Simulation summary

HSE06 gives B-site Sr in c-boron nitride (remark: this charge state isn't settled) a distance from the Sr atom to its nearest neighbour, N (charge +2) of 2.01 Å, a displacement of the Sr atom from the lattice site (charge +2) of 0.07 Å, a distance from the Sr atom to its nearest neighbour, N (charge +1) of 1.98 Å, a displacement of the Sr atom from the lattice site (charge +1) of 0.26 Å, a distance from the Sr atom to its nearest neighbour, N (charge 0) of 1.96 Å and a displacement of the Sr atom from the lattice site (charge 0) of 0.25 Å.